First-principles data

We ran r²SCAN+rVV10 on calcium lead arsenide (CaPb2As2) (R-3m, #166) and found that its opaque-surface solar absorptance α_sol is 57 %, its visible light transmission (VLT) through a 10 nm film is 27 %, its energy width ΔE of the hyperbolic window is 0.00 eV and its average imaginary part of the interband relative permittivity (800–2500 nm) is 3.3.
We ran r²SCAN on IrSnBi intermetallic (F-43m, #216) and found that its volume is 23.3 Å³ per atom.
We ran r²SCAN on Hf2ZrPd2 intermetallic (P4/mbm, #127) and found that its volume-normalized absorption cross section of a small nanosphere in water (400–700 nm) is 21 μm²/μm³ and its volume-normalized absorption cross section of a small nanosphere in water (700–1350 nm) is 4.0 μm²/μm³.
We ran r²SCAN + SOC on MoFe4Ni intermetallic (F-43m, #216) and found that its μ_orb of Mo (spins ∥ a) is -0.015 μ_B, its μ_orb of Fe (spins ∥ a) is 0.039 μ_B and its μ_orb of Ni (spins ∥ a) is 0.039 μ_B.
When YZr4Ir5 intermetallic (P4/mmm, #123) is calculated with r²SCAN, the Bader partial charge averaged over Y sites is 1.69 e, the Bader partial charge averaged over Zr sites is 1.75 e and the Bader partial charge averaged over Ir sites is -1.74 e.
We ran r²SCAN+rVV10 on In4Cl3F (Pmn2_1, #31) and found that its EFG tensor eigenvalue V_zz for F is 3.42 ×10²¹ V/m² and its asymmetry parameter of the electric field gradient at F is 0.36.
When MnFe2SnN (P4/mmm) is calculated with r²SCAN, the reflectance at 450 nm is 51 %, the reflectance at 550 nm is 52 %, the reflectance at 633 nm is 53 % and the reflectance at 650 nm is 53 %.
We ran r²SCAN on sodium chromium protactinium sulfide (Na2Cr2PaS6) (C2/m, #12) and found that its Cr 3d electron count per atom (filled states) is 4.7, its centre of gravity of the occupied Cr 3d states with respect to the Fermi energy is -3.11 eV, its Pa 6d electron count per atom (filled states) is 2.7, its Pa 5f electron count per atom (filled states) is 1.7, its centre of gravity of the occupied Pa 5f states with respect to the Fermi energy is -2.38 eV and its S 3p electron count per atom (filled states) is 4.7.